DFT results

1. Mo in Im-3m, in hydrostatic tension: r2SCAN distance between the Mo-Mo neighbours that the load stretches most (at 0% mean linear strain) 2.729 Å, distance between the Mo-Mo neighbours that the load stretches most (at 0.8% mean linear strain) 2.751 Å, distance between the Mo-Mo neighbours that the load stretches most (at 2% mean linear strain) 2.784 Å, distance between the Mo-Mo neighbours that the load stretches most (at 4% mean linear strain) 2.838 Å